Formula, System, Method, Remark, Total spin magnetization in charge state -3 [Bohr magnetons], "Minimum bond length at the W atom (W–O bond), charge state -3 [Å]", "Q(W) from IAO analysis, charge state -3 [e]", "Largest local magnetic moment by Hirshfeld analysis, on W, charge state -3 [Bohr magnetons]"
W on Hf's site near the interface of monoclinic HfO2(001) on amorphous SiO2, "1.1 Å into the monoclinic HfO2 from interface 2, at a site bonded to 7 O", HSE06, one site in one model, 3, 2.001, 1.14, 2.27